First-principles data

Crystal; Symmetry; System; Theory; Remark; A_iso(¹⁷⁷Hf) [MHz]; ¹⁷⁷Hf anisotropic hyperfine parameter b (A∥ = a + 2b) [MHz]
HfO2; Pca21; Sc on Hf's site, charge +1, spin 1, about C1 symmetry, nucleus: Hf with 7 O at 2.09 to 2.22 Å, 2.14 Å from the atom with the most spin; r2SCAN on HSE06 geometries; "a lower, rearranged state exists; the electron may be partly the host's own; the isotropic part lacks core polarization"; -10.1; -0.39